Calculated properties

- Sr3Si4P6 (space group P21/m, No. 11): r2SCAN formation energy from the elements -0.8 eV/atom
- Sr4Ni (space group Cmce): r²SCAN+rVV10 formation energy from the elements 0.0 eV/atom
- rhombohedral alite (tricalcium silicate): r2SCAN formation energy from the elements -3.3 eV/atom; vs lab value: formation enthalpy = -700.6 kcal/mol (hatrurite)
- TiSnTe4 (space group P2/m, No. 10): r²SCAN+rVV10 formation energy from the elements -0.5 eV/atom